[r2SCAN+rVV10] BaPtAs2 (Cmcm): volumetric mass density = 8.64 g/cc, energy above the lowest-energy combination of other phases = 12 meV per atom, cohesive energy of the solid = 4.59 eV/atom, electronic density of states at the Fermi level N(EF) = 0.31 per eV per atom
[r2SCAN meta-GGA] NiAs-type FeSb (P63/mmc): volumetric mass density = 7.99 g/cc, energy above the lowest-energy combination of other phases = 90 meV per atom, cohesive energy of the solid = 3.52 eV/atom, electronic density of states at the Fermi level N(EF) = 0.51 per eV per atom [measured: density = 8.05 g/cm³ (hexagonal, X-ray diffraction)]